| Crystal | Symmetry | System | Theory | Remark | Vertical defect-to-conduction-band transition energy, initial charge -4 [eV] |
|---|---|---|---|---|---|
| monoclinic hafnium dioxide | P2₁/c | Hg at the Hf position, net magnetization 1 μB (q = -3), 0 μB (q = -4), metastable geometry for q = -4 | hybrid DFT (HSE06) | one charge is never the lowest (negative U); such energies were too low in their lab check | 2.67 |